First-principles data

| formula | space group | case | functional | remark | result |
|---|---|---|---|---|---|
| α-Al2O3 | R-3c | C on O's site next to Hf on Al's site, charge -1, C1 symmetry, local vibrational mode: the 2nd highest of 2 | r2SCAN meta-GGA | its lab check passed, but had no case like this | harmonic frequency ω 933 cm⁻¹; harmonic LVM frequency (defect carbon as ¹³C instead of ¹²C) 910 cm⁻¹ |
| monoclinic HfO₂ | P2₁/c | nearest-neighbor Sc_Hf–N_O pair, charge +1, at a 3-fold site of O, C1 symmetry, local vibrational mode: the only one, mainly a stretch of O-N | RPBE at r2SCAN's lattice | its lab check passed, but had no case like this | harmonic frequency ω 953 cm⁻¹ |
| α-cristobalite SiO₂(101) surface with 4.9 OCH₃/nm² | - | band of the Si-O stretch of O bonded to C and Si (mixed with the motion of the slab's own bonds; O-C stretch of CH3 bonded to O; 8 modes per cell), cell covering 1.6 square nanometres | rev-vdW-DF2 | such values missed their lab check in r2SCAN+rVV10; less sure, as it couples to atoms that were held | intensity-weighted centroid of the harmonic frequencies 806 cm⁻¹ |
| wurtzite GaN | - | Hᵢ center, charge -1, C3v symmetry, local vibrational mode: the highest of 2, 2-fold degenerate | RPBE at r2SCAN's lattice | - | harmonic frequency ω 1425 cm⁻¹ |